- the reactant complex of the gas-phase abstraction CuI + SiH3 → Cu + SiH3I, doublet: ωB97X-D3(BJ) Cu–I separation for the bond that undergoes scission in the reaction 2.39 Å, copper-iodine bond order from Mayer analysis for the bond that the reaction breaks 1.00, Si–I separation for the bond created by the reaction 4.00 Å, Mayer bond order of the new Si–I bond made by the reaction 0.11
- the gas-phase protolysis CuI + HCOOH → Cu(HCOO) + HI: ωB97X-D3(BJ) R_Cu–I (reacting bond in reactant 1) 2.37 Å, Mayer bond index for the Cu-I bond that reacts in the first reactant 1.04, Hirshfeld charge q_Cu in reactant 1 0.36 e, r(H-O) for the reacting bond of reactant 2 0.97 Å, Mayer bond order of the second reactant's reacting hydrogen–oxygen bond 0.95
- gas-phase ligand exchange CuI + SiH3N(CH3)2 → Cu(N(CH3)2) + SiH3I: ωB97X-D3(BJ) R_Cu–I (reacting bond in reactant 1) 2.37 Å, Mayer bond index for the Cu-I bond that reacts in the first reactant 1.04, Hirshfeld charge q_Cu in reactant 1 0.36 e, r(Si-N) for the reacting bond of reactant 2 1.72 Å, Mayer bond order of the second reactant's reacting silicon–nitrogen bond 1.11, Hirshfeld charge on Si in the second reactant 0.34 e